First-principles data

Cu3AsS2 (Imm2) by DFT-r2SCAN => volume per atom 16.9 A^3/atom
C1 Ca2 Mg2 N4 (No. 62) by DFT-HSE06 => volume per atom 14.0 A^3/atom
Ag2 Ge1 Hg1 S1 Te3 (No. 8) by r2SCAN+rVV10 => volume per atom 29.0 A^3/atom
ZnPdO3 (R3c) by r2SCAN+rVV10 => volume per atom 10.3 A^3/atom
N1 Sn2 Th1 (No. 129) by DFT-r2SCAN => volume per atom 23.8 A^3/atom
H1 Hf1 Ir3 (No. 123) by DFT-r2SCAN => volume per atom 12.7 A^3/atom
C6 Ca2 Na1 S2 (No. 160) by DFT-PBEsol => volume per atom 15.2 A^3/atom
As2 O1 Sr4 (No. 139) by r2SCANh => volume per atom 27.4 A^3/atom
Pd1 Pt2 Ta1 (No. 139) by DFT-r2SCAN => volume per atom 15.4 A^3/atom
As1 Cs1 Sb1 (No. 69) by r2SCAN+rVV10 => volume per atom 45.4 A^3/atom
Ag2 S1 Te1 (No. 36) by r2SCAN+rVV10 => volume per atom 24.2 A^3/atom
Cs2CoTeO6 (P-3m1) by r2SCAN+U => volume per atom 18.4 A^3/atom
TiTa10Nb3C7 (P3) by DFT-r2SCAN => volume per atom 13.8 A^3/atom
Fe2 Mn1 O6 Ti1 (No. 146) by r2SCAN+U => volume per atom 10.5 A^3/atom
Ag1 Au1 B2 Be4 Cu8 S20 Si4 (No. 82) by DFT-r2SCAN => volume per atom 16.5 A^3/atom
TlAuS (Cmce) by DFT-r2SCAN => volume per atom 26.0 A^3/atom
C2 S2 Si3 (No. 115) by r2SCAN+D4 => volume per atom 14.5 A^3/atom
Cs1 Hf3 Sb5 (No. 191) by DFT-r2SCAN => volume per atom 32.2 A^3/atom
Ni4 Pt1 (No. 87) by DFT-r2SCAN => volume per atom 11.6 A^3/atom
Hf1 N2 Y1 (No. 59) by DFT-r2SCAN => volume per atom 12.9 A^3/atom
B1 Rh6 Ti2 (No. 225) by DFT-r2SCAN => volume per atom 13.4 A^3/atom
TiNbTe3 (Cm) by r2SCAN+rVV10 => volume per atom 25.5 A^3/atom
Li1 Nb2 Pd1 (No. 129) by DFT-r2SCAN => volume per atom 16.6 A^3/atom
FePt2SbO8 (Immm) by r2SCAN+U => volume per atom 11.0 A^3/atom